Calculated properties

r2SCAN on HSE06 geometries predicts that the Ti-N pair (TiMg–NO) in B1 magnesium monoxide (charge +2, spin 1/2, about C2v symmetry, nucleus: O with 6 Mg at 2.09 to 2.16 Å, 2.91 Å from the atom with the most spin, mean of 2 alike) has a ¹⁷O quadrupole coupling constant of -1.17 MHz and a net spin within the atom's Voronoi cell of 0.063 electrons.

r2SCAN on HSE06 geometries gives the Sn-Li pair (SnGa–LiGa) in β-gallium sesquioxide (charge 0, spin 1/2, on the Ga site with 6 O at a mean 2.00 Å and the Ga site with 6 O at a mean 2.00 Å, about C1 symmetry, nucleus: O with 3 Ga at 1.84 to 1.96 Å, 2.98 Å from the atom with the most spin) a ¹⁷O quadrupole coupling constant of 4.30 MHz and a net spin within the atom's Voronoi cell of 0.042 electrons.

PBEsol on HSE06 geometries gives the Hf-C pair (HfAl–CO) in alpha-aluminum(III) oxide (R-3c) (charge 0, spin 1/2, about C1 symmetry, nucleus: O with 4 Al at 1.87 to 1.94 Å, 2.83 Å from the atom with the most spin) (remark: the sign means little, as η is near 1) a ¹⁷O quadrupole coupling constant of 2.01 MHz.

r2SCAN on HSE06 geometries predicts that the Y-P pair (YHf–PSi) in zircon-type hafnium(IV) silicate (charge -1, spin 1/2, about C1 symmetry, nucleus: O with 1 P at 1.68 Å and 2 Hf at 2.08 to 2.19 Å, 1.68 Å from the atom with the most spin) (remark: this charge is never the stable one) has a ¹⁷O quadrupole coupling constant of -3.90 MHz and a net spin within the atom's Voronoi cell of 0.164 electrons.

r2SCAN on HSE06 geometries gives the Ta-Mg pair (TaHf–MgHf) in monoclinic hafnium(IV) oxide (P2<sub>1</sub>/c) (charge 0, spin 1/2, about C1 symmetry, nucleus: O with 1 Mg at 2.16 Å and 2 Hf at 2.17 to 2.23 Å, with the most spin) (remark: this charge is never the stable one) a ¹⁷O quadrupole coupling constant of -13.6 MHz and a net spin within the atom's Voronoi cell of 0.787 electrons.